DFT results

Calculations on 2H-WS₂:V (P63/mmc, 12.5% W-site substitution, [V] = 2.3×10²¹ cm⁻³) (bulk layered structure, periodically repeated neutral impurities, r2SCAN+rVV10 lattice of the pure host, spin-orbit coupling not included) with LAK on r2SCAN+rVV10 geometries (remark: not checked against measurements) yield a mean energy of the lowest V d level in the valence band (above the valence band edge) of -1.21 eV, a bottom of the lowest V d level in the valence band (above the valence band edge) of -1.42 eV, a top of the lowest V d level in the valence band (above the valence band edge) of -1.03 eV, a filling of the lowest V d level in the valence band of 100 % and a share on V of the lowest V d level in the valence band of 32 %.